## B1 LiCl
r2SCAN+D3 results
longitudinal sound speed: 5.79 km s⁻¹
transverse sound speed c<sub>T</sub>: 3.49 km s⁻¹
characteristic Debye temperature Θ: 454 K
experimental value: longitudinal speed of sound = 5.26 km/s (298 K), transverse speed of sound = 3.046 km/s (rock salt, 295 K, Hill average of single-crystal constants, ultrasonic pulse), Debye temperature = 422 K (calorimetric, limit T to 0 K)